DFT results

Task: estimate the DFT-PBEsol result for Be substituting for Sn in Au5Sn (space group R32) (1 in 4).
Answer: lattice parameter a 4.985 Å, c-axis lattice parameter 14.35 Å and volumetric strain based on volume per atom -1.774 %

Q: What does DFT-PBEsol give for CoYSb2 (space group P4/nmm, No. 129)?
A: The lowest zone-centre optic mode frequency (negative when imaginary) is 64.49 cm-1.

Task: estimate the r²SCAN+SOC result for a tungsten-for-palladium substitution in C11b PdTi2 (with 20% tungsten).
Answer: density of states N(E) averaged over approximately E_F ± 0.4 eV 0.876 states/eV per atom

Task: estimate the DFT-PBEsol result for Y2RbCsSe4 (space group P-6m2, No. 187) (remark: without LO-TO splitting).
Answer: highest-frequency Γ mode without LO–TO splitting 225 cm-1